| Formula | Symmetry | System | Method | Remark | Result |
|---|---|---|---|---|---|
| a-InGaO (In:Ga = 1:2) | - | O atom (bonded to 1 In and 2 Ga; 3.84 Å from the defect) at an O vacancy holding one H (charge +1; as H on metal; the missing O was bonded to 1 In and 2 Ga; nearest metals Ga at 1.8 Å, Ga at 1.9 Å, In at 2.1 Å, Ga at 3.0 Å and Ga at 3.3 Å) | DFT-r2SCAN | not checked against measurements; a learned potential made the glass; without the cell's charged background, about 0.2 eV higher per unit of positive charge; with the core hole its sign may differ | initial-state ΔBE(O 1s) vs. the O mean in the defect-free film -0.62 eV; initial-state contribution to the O 1s binding energy shift, referenced to the same atom with no defect present -0.06 eV |
| monoclinic hafnia | - | La-Sn pair (La_{Hf}–Sn_{Hf}), charge 0, spin 1/2, about C1 symmetry, nucleus: O with 1 Sn at 2.00 Å, 1 Hf at 2.09 Å, 1 O at 2.14 Å and 1 La at 2.41 Å, 2.14 Å from the atom with the most spin | PBEsol on HSE06 geometries | - | isotropic hyperfine parameter a for ¹⁷O -35.9 MHz; A_dip(¹⁷O) (A∥ = A_iso + 2A_dip) -56.3 MHz; nuclear quadrupole coupling constant of ¹⁷O 5.52 MHz; Voronoi spin population of the atom 0.353 electrons |
| tungsten disilicide | I4/mmm, #139 | free-standing 2.95 nm thick (110) film, 13-layer slab at 300 K, current in the [1-10] direction | PBEsol on rescaled r2SCAN geometries | not checked against measurements | ballistic electrical conductance per unit width with a rigid -0.2 eV shift of the Fermi level 11.0 G₀/nm; ballistic electrical conductance per unit width with a rigid -0.1 eV shift of the Fermi level 10.1 G₀/nm; ballistic electrical conductance per unit width with a rigid +0.1 eV shift of the Fermi level 11.3 G₀/nm; ballistic electrical conductance per unit width with a rigid +0.2 eV shift of the Fermi level 11.6 G₀/nm |
| monoclinic zirconium dioxide | - | Ir on the Zr site (Ir_{Zr}), net spin moment: 1 μB for charge -2, 0 μB for charge -3 | DD-r2SCAN | one charge is never the lowest (negative U); the host also self-traps holes; such values missed their lab check | PL band width W(0 K) for hole capture by the -3 state 0.47 eV |
| gaseous GeCl3(acac) | - | name: (acetylacetonato)trichlorogermane | binary-encounter-Bethe (BEB) theory on G0W0 levels//ωB97X-D3(BJ) | not checked against measurements | total electron impact ionisation cross-section at 10 eV 0.00303 Å²; total electron impact ionisation cross-section at 12 eV 0.722 Å²; total electron impact ionisation cross-section at 15 eV 3.73 Å²; total electron impact ionisation cross-section at 20 eV 9.98 Å²; total electron impact ionisation cross-section at 30 eV 19.1 Å²; total electron impact ionisation cross-section at 50 eV 26.7 Å² |
| process Cl2 + SiH(OSiH3)3 → HCl + SiCl(OSiH3)3 in the aqueous phase | - | undissociated species, c = 1 mol/L, pure H2O as implicit solvent only | PBE0-D3(BJ)/SMD//B3LYP-D4 | checked against only a few measurements | change in Gibbs energy on reaction at 25 °C -284.6 kJ mol⁻¹ |
| WC | P-6m2 | Ca migration by the vacancy mechanism, on W's site, paired with a vacancy of W | DFT-r2SCAN | not checked against measurements; activation energies built on it missed their lab check | migration energy in the (001) plane 4.33 eV; upper bound on the migration barrier for three-dimensional diffusion 4.49 eV; energy of the highest solute–vacancy exchange transition state above the lowest-energy solute–vacancy pair 0.87 eV |
| Al3Ir | P6_3/mmc, #194 | rearranged defect that began as N on Al's site, starting from the Al 2b Wyckoff position | r2SCAN + defect scattering theory | not checked against measurements; the lattice has imaginary phonons in one or more functionals; may not be converged with the cell's size; a host atom left its site as it relaxed; may depend on the cell's size | orientationally averaged specific residual resistivity (dilute limit) 118 μΩ cm per at.%; a-axis residual resistivity per atomic percent in the dilute limit 111 μΩ cm per at.%; residual resistivity increase per at.% of defects along [001], dilute limit 131 μΩ cm per at.% |
| antimony(III) telluride | - | recoiling Te atom, tetradymite structure, 6 bonded Sb neighbours, 140-atom simulation cell, 0 K, lattice from r2SCAN+rVV10, PKA velocity along [-0.35 1 -0.65 0.03], misaligned 36° from the nearest bond direction, straight-line closest approach 0.9 Å to the Te atom 4.2 Å downstream, single MD trajectory after a 10.9 eV recoil | DFT-r2SCAN | not checked against measurements | highest potential energy of any trajectory frame, referenced to the ideal crystal 7.74 eV |
| wurtzite aluminum nitride | P6_3mc, #186 | Pd on the Al site (Pd_{Al}), charge +2, spin 1/2, about Cs symmetry, nucleus: N with 3 Al at 1.94 to 1.96 Å and 1 Pd at 1.96 Å, 1.96 Å from the atom with the most spin | r2SCAN on HSE06 geometries | - | C_Q(¹⁴N) 5.54 MHz; Voronoi spin population of the atom 0.055 electrons |
| low-cristobalite SiO2(101) (single-silanol coverage: 4.9 nm⁻²) | - | band of the antisymmetric C-H stretch of CH3 bonded to N (the higher in wavenumber of 2 such; 5 modes per cell) at the reacting site after the step Mg-O-H* + Hf(NMe2)4 → Mg-O-Hf(NMe2)3* + HNMe2 (earlier: MgCp2 binds at O-H and loses Cp as CpH, then H2O replaces the grafted group's Cp with OH, releasing CpH), slab model with a cell area of 1.6 nm² | DFT-PBEsol | not checked against measurements; the product may have lower forms | integrated IR absorption intensity per cell, polarised along the surface normal 17 km/mol |
| a-InGaO (In:Ga = 1:1) | - | In atom (bonded to 5 O; 3.58 Å from the defect) at an O vacancy holding two H (charge +2; as one H on metal and a hydroxyl; the missing O was bonded to 3 Ga; nearest metals Ga at 1.9 Å, Ga at 2.0 Å, Ga at 2.4 Å, In at 3.3 Å and Ga at 3.3 Å) | HSE06 on r2SCAN geometries | such values missed their lab check, which had only other elements; a learned potential made the glass; the sign means little, as η is near 1 | QCC C_Q for In-115 -383 MHz |